Calculated properties

Task: estimate the MACE-MPA-0 (machine-learned potential) result for trigonal ordered La3MnIn0.5Ga0.5S7 in #143 (remark: not the ground state).
Answer: G_Hill 23.81 GPa, VRH Young's modulus 61.09 GPa, highest Gamma-point phonon wavenumber of the calculated cell 338.0 cm⁻¹, energy relative to the composition-weighted average of La3MnGaS7 and La3MnInS7 in their P63 forms 1.459 meV/atom, VRH Poisson's ratio 0.283 and polycrystalline longitudinal sound velocity 4.135 km/s